Computed values

According to DFT-HSE06, FeCo4Pt6Mn (Pmm2) (remark: doubtful: it relaxed to a cell whose proportions differ from the given one's by over 8%) has a net moment of 1.60 μB per atom.
At the PBE0 level, Hf2ZrMoO8 (P-42m) shows a net moment of 0.17 μB per atom.
At the WC level, Fe4CoAl5 (P4/mmm) (remark: doubtful) shows a net moment of 0.01 μB per atom.
According to vdW-DF, Zr5Ir4Co (P4/mmm) has a net moment of 0.06 μB per atom.